Computed values

When a defect pair of the Ge vacancy and the H interstitial in quartz-type germanium dioxide (charge -3, atom: O with 1 H at 1.06 Å and 1 Ge at 1.72 Å, 1.1 Å from the defect) is calculated with r2SCAN ΔSCF (remark: such values missed their lab check), the final-state (screening) part of the O 1s shift (relative to the perfect crystal) is 0.24 eV.
We ran r²SCAN on a Ga atom (bonded to 4 O; 2.69 Å from the defect) at interstitial H (charge -1; as H on metal; nearest metals Ga at 1.6 Å, In at 2.5 Å, Ga at 2.7 Å, Ga at 2.8 Å and In at 3.5 Å) in amorphous In-Ga oxide (In:Ga = 1:2) (remark: such values missed their lab check; a learned potential made the glass; usually not the lowest form at this charge; includes a lasting rearrangement of the glass) and found that its quadrupole coupling C_Q of ⁷¹Ga is 27.3 MHz and its field-gradient asymmetry η is 0.46.
We ran PBEsol on interstitial B at the coincidence interface of C54 TiSi2(001) with N-terminated wurtzite AlN(000-1) (one solute atom per 0.79 nm², matched at 4:9 surface cells, rotated by 0.1°, AlN strained by 2.5% and 1.9%, with a the shortest axis and c the longest) (remark: the same calculation in r2SCAN missed its lab check; an idealized interface, with no sites tried inside the AlN; the fracture surfaces are metastable; the conductor would break within itself first) and found that its Rice-Wang change in the work of separation per solute atom (negative if embrittling) (solute on the TiSi2 fracture surface) is 0.67 eV.
We ran HSE06 on S diffusing interstitially in α-calcium fluoride (path: the lowest for long-range travel, charge +2) (remark: a rival form or path lies close; not checked against measurements) and found that its lowest principal value of the saddle's elastic dipole less the ground state's orientation average (positive if it expands the crystal) is -2.3 eV, its middle principal value of the saddle's elastic dipole less the ground state's orientation average (positive if it expands the crystal) is 1.6 eV and its highest principal value of the saddle's elastic dipole less the ground state's orientation average (positive if it expands the crystal) is 9.1 eV.